Calculated properties

AlN, hafnium-vacancy pair (Hf_Al–Vac_N), spin magnetic moments of 0 and 1 μB in charge states +2 and +1, respectively / hybrid DFT (HSE06) (remark: the pair isn't bound at some charges; such energies were too low in their lab check) / vertical luminescence energy for conduction-band electron capture, initial defect charge +2 2.03 eV / vertical photoionization energy for electron emission from charge state +1 3.48 eV / classical (Franck-Condon) emission energy for radiative hole capture at charge +1 2.11 eV / vertical photoionisation energy for hole release from charge state +2 3.57 eV